Computed values

Formula, Space group, Case, experiment, Method, Remark, Result
Ti₆O, "P3̄1c, no. 163", "selenium atom occupying an oxygen lattice site (SeO), 1 in every 6 substituted", -, HSE03, -, D(E) averaged from about 0.4 eV below to about 0.4 eV above EF 0.565 states/eV per atom
(1 0 0) Ti₃SnC surface, "P4/mbm, no. 127", 5.9 Å thick film, -, r2SCAN, -, work function φ 2.8 eV
TiSi3C4, P3m1, "Ta substituting for Ti (site 2 of 2), 25% Ta", -, mTASK, doubtful, total magnetization of the cell 0.469 μ_B; maximum local spin moment 0.200 μ_B
CdSe, R3m, "neutral Se vacancy (site 3 of 3), 42-atom cell", CdSe (phase not stated): band gap = 1.7 eV (n-type electrode), r2SCAN, -, calculated largest energy gap near the Fermi level 1.663 eV; calculated occupied-unoccupied gap 1.663 eV
(101̄1) FePt₄ surface, "R3̄m, no. 166", 7.1 Å thick film, -, PBEsol, -, work function φ 5.6 eV
RhZn7, Fm-3m, "neutral C interstitial, 32-atom cell", -, HSE06, -, D(E) averaged from about 0.4 eV below to about 0.4 eV above EF 0.228 states/eV per atom
Na₃MgHP₂O₈, "P1̄, no. 2", "silicon atom occupying a phosphorus lattice site (SiP), 1 in every 6 substituted", -, HSE06, -, calculated largest energy gap near the Fermi level 5.054 eV; calculated occupied-unoccupied gap 1.613 eV; total magnetization of the cell 1 μ_B; maximum local spin moment 0.588 μ_B
Ta₂Co₃, "Fdd2, no. 43", -, -, PET-OMat-S (machine-learned potential), -, incompressibility 220 GPa
NaCl-type magnesium selenide, -, "chromium atom occupying a magnesium lattice site (CrMg), 1 in every 16 substituted", -, PBEsol+DMFT, -, largest long-lived d-shell local moment in the paramagnetic state 3.965 μ_B; largest equal-time local magnetic moment of any d shell 4.032 μ_B
CaNi4Au8, C2/m, "neutral Au interstitial, 26-atom cell, from the pure elements", -, MACE-MPA-0 (machine-learned potential), doubtful: a label or description may not fit the structure that was computed, formation enthalpy 2.1 eV
SrThBr₆, "Pmma, no. 51", "two-dimensional (2D) nanosheet, 1L", -, r2SCAN+D3(BJ), -, conduction band minimum below the vacuum level 4.1 eV
(1 0 0) ordered Cd₀.₈Hg₀.₂S₀.₆Se₀.₄ surface, "Imm2, no. 44", 8.4 Å thick film, -, HSE06, -, calculated E_gap 2.2 eV
Hf₃Si₂, "P4/mbm, no. 127", "copper atom occupying a hafnium lattice site (CuHf) (6-fold site), 1 in every 18 substituted", -, r2SCAN+rVV10, -, D(E) averaged from about 0.4 eV below to about 0.4 eV above EF 0.561 states/eV per atom
Gd₂V₂O₇, "P1̄, no. 2", "neutral vanadium vacancy defect (Va_V) (4-fold site), 44-atom host supercell", -, r2SCAN0, not the ground state; doubtful, calculated largest energy gap near the Fermi level 3.346 eV
Li3AgPb4Te4F4, I-42m, -, -, r2SCAN, -, heat of formation -1.4 eV/atom
Mg₂Zn₃Al₂, "C2/m, no. 12", -, -, PBEsol, -, heat of formation 0.0 eV/atom
indium sesquitelluride, "C2/m, no. 12", "two-dimensional (2D) nanosheet, 1L", -, HSE06+D3, -, average nearest-neighbor distance ⟨dNN⟩ 2.787 Å; thickness d from the bottommost to the topmost atom 5.231 Å; cell length a 4.229 Å; unit-cell edge length b 11.27 Å
CaAu₂Zn₂Ga₂, "R3̄m, no. 166", "silver atom occupying a zinc lattice site (AgZn), 1 in every 8 substituted", -, LDA, -, D(E) averaged from about 0.4 eV below to about 0.4 eV above EF 0.356 states/eV per atom
Ba₂MnO₃, "C2/c, no. 15", "fluorine atom occupying an oxygen lattice site (FO) (site 2 of 4), 1 in every 12 substituted", -, HSE06, not the ground state, calculated largest energy gap near the Fermi level 1.291 eV; calculated occupied-unoccupied gap 1.291 eV; total magnetization of the cell 19 μ_B; maximum local spin moment 4.119 μ_B
BaAgGa3, I4mm, "(100) surface, 9.0 Å film", -, PBEsol, -, surface energy σ 0.8 J/m^2
(1 1 0) Ti₂Nb₂CN₃ surface, "P4mm, no. 99", 6.5 Å thick film, -, N12, -, D(E) averaged from about 0.2 eV below to about 0.2 eV above EF 0.453 states/eV per atom
ScCu9In2, C2/m, -, -, PBEsol, -, D(E) averaged from about 0.4 eV below to about 0.4 eV above EF 0.477 states/eV per atom
MgTeMoO6, P21212, "sheet, 1 layer", -, r2SCAN+rVV10, -, electron effective mass 1.08 m₀
CaAg2In, -, "(10-10) film, about 8 Å thick (on the ordered crystal's own axes)", -, BEEF-vdW, -, work function φ 3.6 eV